Simulation summary

compound; system; functional; remark; result
(Mg, Zr)-codoped w-AlN with Mg on 8.33% and Zr on 8.33% of cation sites; (0001) film with εxx = εyy = -1% in the film plane, one Al40Mg4Zr4N48 SQS supercell, all dipoles reversed together via the layered hexagonal structure; PBEsol; not checked against measurements; "ΔEsw (switching barrier) 359.0 meV per formula unit; relative energy of the reversed state (initial state = 0, dopants not redistributed) 4.8 meV per formula unit; spontaneous polarization Ps (half the switched charge along c) 128.2 μC cm⁻²"
polar orthorhombic (Pca21) Hf0.5Zr0.5O2 with La on 6.25% of the cation sites and H on 3.12% of the anion sites; stress-free, one quasi-random Hf15Zr15La2O62H2 cell, lowest unconstrained path found for polarization reversal in 32 formula units; r2SCAN; not checked against measurements; ΔEsw (switching barrier) 44.4 meV per formula unit
polar orthorhombic (Pca21) Hf0.5Zr0.5O2 with Sr on 6.25% of the cation sites and Nb on 12.5% of the cation sites; stress-free, one quasi-random Hf13Zr13Nb4Sr2O64 cell, uniform polarization reversal through the tetragonal structure; HSE06 on r²SCAN+rVV10 geometries; "not checked against measurements; probably an upper bound"; ΔEsw (switching barrier) 38.2 meV per formula unit
Nd-doped polar orthorhombic HfO2 (Pca2₁) with Nd on 6.25% of cation sites and charge-compensating vacancies on 1.56% of O sites; (111) thin film, in-plane biaxial strain -2%, one Hf30Nd2O63 quasirandom supercell, homogeneous ferroelectric switching along the Pbcm path in which O²⁻ penetrates the cation planes; PBEsol; not checked against measurements; "ΔEsw (switching barrier) 144.3 meV per formula unit; relative energy of the reversed state (initial state = 0, dopants not redistributed) 10.8 meV per formula unit; spontaneous polarization Ps (half the switched charge along c) 65.9 μC cm⁻²"
polar orthorhombic (Pca21) HfO2 with Sc on 3.12% of the cation sites and V on 3.12% of the cation sites; stress-free, one quasi-random Hf30ScVO64 cell, lowest unconstrained path found for polarization reversal in 32 formula units; r²SCAN+rVV10; not checked against measurements; ΔEsw (switching barrier) 52.6 meV per formula unit
(In, Y)-codoped w-AlN with In on 12.5% and Y on 12.5% of cation sites; zero stress, single Al36In6Y6N48 SQS, homogeneous polarization switching via the nonpolar h-BN-like phase; PBEsol; not checked against measurements; "ΔEsw (switching barrier) 215.7 meV per formula unit; relative energy of the reversed state (initial state = 0, dopants not redistributed) 0.5 meV per formula unit; spontaneous polarization Ps (half the switched charge along c) 120.4 μC cm⁻²"
(Zn, Si)-codoped w-GaN with Zn on 8.33% and Si on 8.33% of cation sites; (0001) film with εxx = εyy = +2% in the film plane, one Ga40Zn4Si4N48 SQS supercell, all dipoles reversed together via the layered hexagonal structure; r2SCAN; not checked against measurements; "ΔEsw (switching barrier) 461.5 meV per formula unit; relative energy of the reversed state (initial state = 0, dopants not redistributed) 0.7 meV per formula unit; spontaneous polarization Ps (half the switched charge along c) 127.8 μC cm⁻²"
polar orthorhombic (Pca21) ZrO2 with Al on 12.5% of the cation sites and compensating vacancies on 3.12% of the O sites; (111) film at +2% biaxial strain, one quasi-random Zr28Al4O62 cell, lowest unconstrained path found for polarization reversal in 32 formula units; r²SCAN+rVV10; "not checked against measurements; the polar phase is strongly distorted"; ΔEsw (switching barrier) 63.5 meV per formula unit
Sc-doped wurtzite Zn0.67Mg0.33O with Sc on 4.17% of cation sites and charge-compensating vacancies on 2.08% of cation sites; zero stress, single Zn29Mg16Sc2O48 SQS, homogeneous polarization switching via the nonpolar h-BN-like phase; LDA; not checked against measurements; "ΔEsw (switching barrier) 28.8 meV per formula unit; relative energy of the reversed state (initial state = 0, dopants not redistributed) 0.4 meV per formula unit"
(Ca, Sn)-codoped w-AlN with Ca on 25% and Sn on 25% of cation sites; zero stress, single Al24Ca12Sn12N48 SQS, lowest-energy unconstrained switching path found, 48 f.u. reversed; r2SCAN; not checked against measurements; ΔEsw (switching barrier) 56.3 meV per formula unit
polar orthorhombic (Pca21) Hf0.5Zr0.5O2 with Ge on 6.25% of the cation sites and Ce on 6.25% of the cation sites; zero stress, single Hf14Zr14Ge2Ce2O64 SQS, lowest-energy unconstrained switching path found, 32 f.u. reversed; PBEsol; "not checked against measurements; the path passes a structure below both polar states; its saddle is one of uniform reversal"; ΔEsw (switching barrier) 7.4 meV per formula unit
wurtzite GaN with Lu on 33.3% of the cation sites; (0001) film at 0% biaxial strain, one quasi-random Ga32Lu16N48 cell, lowest unconstrained path found for polarization reversal in 48 formula units; PBEsol; not checked against measurements; ΔEsw (switching barrier) 69.8 meV per formula unit
Ti-substituted Pca2₁ HfO2, 12.5% of cation sites; ε = -2% (biaxial), (111) film, Hf28Ti4O64 SQS supercell, uniform P reversal along the tetragonal-mediated path; PBEsol; "not checked against measurements; the tetragonal structure is distorted"; "ΔEsw (switching barrier) 50.7 meV per formula unit; relative energy of the reversed state (initial state = 0, dopants not redistributed) -2.5 meV per formula unit; spontaneous polarization Ps (half the switched charge along c) 60.0 μC cm⁻²"
wurtzite ZnO doped with 25% Ca on the cation sites; (0001) film under -3% biaxial strain, one quasirandom Zn36Ca12O48 supercell, lowest of the unconstrained polarization-reversal paths found, 48 f.u. reversed; HSE06 on r²SCAN+rVV10 geometries; not checked against measurements; ΔEsw (switching barrier) 46.0 meV per formula unit
polar orthorhombic (Pca21) ZrO2 with Eu on 6.25% of the cation sites and compensating vacancies on 1.56% of the O sites; stress-free, one quasi-random Zr30Eu2O63 cell, uniform polarization reversal with the polar and spacer layers swapping roles; r²SCAN+rVV10; not checked against measurements; "ΔEsw (switching barrier) 19.7 meV per formula unit; relative energy of the reversed state (initial state = 0, dopants not redistributed) 5.7 meV per formula unit; spontaneous polarization Ps (half the switched charge along c) 47.3 μC cm⁻²"
polar orthorhombic (Pca21) HfO2 with Al on 6.25% of the cation sites and Nb on 6.25% of the cation sites; ε = 0% (biaxial), (001) film, Hf28Al2Nb2O64 SQS supercell, uniform P reversal along the tetragonal-mediated path; LDA; "not checked against measurements; the tetragonal structure is distorted"; "ΔEsw (switching barrier) 55.5 meV per formula unit; relative energy of the reversed state (initial state = 0, dopants not redistributed) 3.1 meV per formula unit; spontaneous polarization Ps (half the switched charge along c) 53.0 μC cm⁻²"
(Zn, Si)-codoped w-Al0.67Sc0.33N with Zn on 8.33% and Si on 8.33% of cation sites; zero stress, single Al24Sc16Si4Zn4N48 SQS, homogeneous polarization switching via the nonpolar h-BN-like phase; HSE06 on r²SCAN+rVV10 geometries; not checked against measurements; ΔEsw (switching barrier) 115.0 meV per formula unit
(Mg, W)-codoped w-GaN with Mg on 6.25% and W on 2.08% of cation sites; zero stress, single Ga44Mg3WN48 SQS, homogeneous polarization switching via the nonpolar h-BN-like phase; HSE06 on r²SCAN+rVV10 geometries; not checked against measurements; ΔEsw (switching barrier) 415.6 meV per formula unit
Pca2_1 HfO2:(La,Y) with 3.12% La and 3.12% Y on the cation sublattice and 1.56% charge-compensating V_O on the O sublattice; zero pressure, single Hf30LaYO63 SQS realization, uniform (no nucleation or domain walls) switching via Pbcm with through-plane O displacement past the cations; HSE06 on r²SCAN+rVV10 geometries; not checked against measurements; ΔEsw (switching barrier) 181.3 meV per formula unit
In-doped polar orthorhombic HfO2 (Pca2₁) with In on 6.25% of cation sites and charge-compensating vacancies on 1.56% of O sites; (001) thin film, in-plane biaxial strain +2%, one Hf30In2O63 quasirandom supercell, homogeneous ferroelectric switching along the Pbcm path in which O²⁻ penetrates the cation planes; PBEsol; not checked against measurements; "ΔEsw (switching barrier) 180.4 meV per formula unit; relative energy of the reversed state (initial state = 0, dopants not redistributed) 12.2 meV per formula unit; spontaneous polarization Ps (half the switched charge along c) 69.9 μC cm⁻²"
polar orthorhombic (Pca21) HfO2 with Mg on 6.25% of the cation sites and Mo on 6.25% of the cation sites; all stresses relaxed to zero, one SQS model Hf28Mg2Mo2O64, homogeneous (not domain-wall) switching with polar and spacer layers swapped; LDA; "not checked against measurements; another path to the same state is lower"; ΔEsw (switching barrier) 107.0 meV per formula unit
(Mg, Ta)-codoped w-AlN with Mg on 25% and Ta on 12.5% of cation sites; (0001) film under -3% biaxial strain, one quasirandom Al30Mg12Ta6N48 supercell, lowest of the unconstrained polarization-reversal paths found, 48 f.u. reversed; LDA; not checked against measurements; ΔEsw (switching barrier) 74.9 meV per formula unit
Ga-doped polar orthorhombic ZrO2 (Pca2₁) with Ga on 6.25% of cation sites and charge-compensating vacancies on 1.56% of O sites; (111) thin film, in-plane biaxial strain +2%, one Zr30Ga2O63 quasirandom supercell, homogeneous ferroelectric switching along the Pbcm path in which O²⁻ penetrates the cation planes; PBEsol; not checked against measurements; "ΔEsw (switching barrier) 151.8 meV per formula unit; relative energy of the reversed state (initial state = 0, dopants not redistributed) 13.0 meV per formula unit; spontaneous polarization Ps (half the switched charge along c) 78.6 μC cm⁻²"
(Sr, Si)-codoped w-AlN with Sr on 8.33% and Si on 8.33% of cation sites; zero stress, single Al40Sr4Si4N48 SQS, lowest-energy unconstrained switching path found, 48 f.u. reversed; r2SCAN; not checked against measurements; ΔEsw (switching barrier) 77.0 meV per formula unit